the gold aluminum selenide AuAlSe<sub>2</sub> (C2/c, No. 15) was studied in PET-OMat-S (machine-learned potential), where its K<sub>0</sub> equals 56 GPa.
Within SevenNet-0 (machine-learned potential), Pt4Pd6LiCu (I4/mmm) is found to have a K<sub>0</sub> of 177 GPa.
Within MACE-MPA-0 (machine-learned potential), the sodium tin arsenide NaSnAs (R3m, No. 160) is found to have a K<sub>0</sub> of 29 GPa.
Within GGA-PBEsol, the magnesium cadmium oxide Mg<sub>3</sub>CdO<sub>4</sub> (P-43m, No. 215) is found to have a K<sub>0</sub> of 115 GPa.
Within GGA-PBEsol, Mg3Rh2CuIn3 (P-62m) is found to have a K<sub>0</sub> of 98 GPa.
Within GGA-PBEsol, the silver lanthanum yttrium selenide Ag<sub>2</sub>LaYSe<sub>4</sub> (P2/m, No. 10) is found to have a K<sub>0</sub> of 65 GPa.
Within PET-OMat-S (machine-learned potential), Ti<sub>4</sub>IrAu intermetallic (P4/mmm, No. 123) is found to have a K<sub>0</sub> of 145 GPa.
Ba<sub>2</sub>Ca<sub>2</sub>OP<sub>2</sub> (I4/mmm, No. 139) was studied in PET-OMAD-S (machine-learned potential), where its K<sub>0</sub> equals 50 GPa.
Within PET-OMAD-S (machine-learned potential), Mo<sub>3</sub>CuAl<sub>4</sub> intermetallic (P4/mmm, No. 123) is found to have a K<sub>0</sub> of 172 GPa.
Ag<sub>2</sub>CuAl intermetallic (Pmmm, No. 47) was studied in GGA-PBEsol, where its K<sub>0</sub> equals 125 GPa.
LiMg2AlO4 (I-42m) was studied in GGA-PBEsol, where its K<sub>0</sub> equals 108 GPa.
Within LDA, CaSrF2 (R-3m) is found to have a K<sub>0</sub> of 55 GPa.
Co<sub>4</sub>Ge<sub>5</sub>Si<sub>3</sub> (P-43m, No. 215) was studied in LDA, where its K<sub>0</sub> equals 161 GPa.
Within PET-OMat-S (machine-learned potential), Ba<sub>3</sub>Cl<sub>3</sub>P (Pm-3m, No. 221) is found to have a K<sub>0</sub> of 29 GPa.
Cd<sub>3</sub>Hg<sub>2</sub>SSe<sub>4</sub> (R3m, No. 160) was studied in Stillinger-Weber (force field), where its K<sub>0</sub> equals 54 GPa.
Within PET-OMAD-S (machine-learned potential), the lead silicide Pb<sub>2</sub>Si<sub>3</sub> (R-3m, No. 166) is found to have a K<sub>0</sub> of 51 GPa.